amorphous SiO2 film surface with an areal OH density of 4.1/nm², reaction [C4H10O3P]* + Mo(CO)6 → [C4H10O3P]Mo(CO)5* + CO at a full inhibitor layer of butylphosphonic acid (bound by BuPO3H2 + OH* → PC4H10O3* + H2O; 3.4 per nm²), less one molecule per cell,, 1.45 nm² slab cell, gas phase at 10 Pa by transition-state theory on optB88-vdW//r2SCAN+rVV10 (remark: not checked against measurements; one patch of a glass that a learned potential made; the separated products may be too high; the slab has a lower form; with estimated vibrations) => E_A (Arrhenius) for volatile product desorption at 250 °C 0.16 eV, log10 of the rate coefficient for desorption of the gaseous product in s⁻¹ at 250 °C 12.0